Calculated properties

compound	system	method	remark	result
O vacancy with added 2 H near the interface of Hf0.5Zr0.5O2/SiO2 on Si(001)	0.1 Å into the amorphous Hf0.5Zr0.5O2 from interface 2, the first interface of SiO2 with Hf0.5Zr0.5O2	HISS	one site in one model; shallow levels aren't counted; includes a wider rearrangement of the stack	thermodynamically stable charge state with the Fermi level at the Si valence band maximum 2 e; charge state of lowest formation energy at the Si conduction band minimum 0.00 e
non-crystalline In–Ga–Zn oxide with [In]:[Ga]:[Zn] = 1:2:1	Ga atom (bonded to 4 O at 1.80 to 1.94 Å), defect-free, quenched sample 8	LAK on r²SCAN geometries	such values missed their lab check; a learned potential made the glass	⁷¹Ga NMR quadrupolar coupling parameter C_Q 17.0 MHz
non-crystalline In–Ga–Zn oxide with [In]:[Ga]:[Zn] = 2:1:3	O atom (bonded to 3 Zn; to 1 In and 3 Zn without the defect; 2.66 Å from the defect) at an O vacancy holding two H (charge 0; as two H on metals; the missing O was bonded to 3 In and 1 Zn; nearest metals In at 2.0 Å, Zn at 2.3 Å, In at 2.5 Å, In at 2.5 Å and Zn at 2.6 Å)	HSE06 on r²SCAN geometries	such values missed their lab check; a learned potential made the glass	oxygen-17 quadrupolar coupling C_Q 3.99 MHz
a-HfO2 on monolayer WSe2	Hf atom (bonded to 7 O at 1.78 to 2.57 Å; 1.8 Å from the defect's centre; 2.4 Å into the amorphous HfO2 from the interface) at an O dangling bond (backed by one Hf) (charge -1; 1.0 Å into the amorphous HfO2 from the interface) in a stack	r²SCAN ΔSCF on HSE06+D3(BJ) geometries	atoms' shifts narrowly missed their lab check; one small model of the interface; the frozen core made Hf's shifts 21% too large in test molecules	Hf 4f binding energy shift relative to the average inside the defect-free amorphous HfO2 -1.47 eV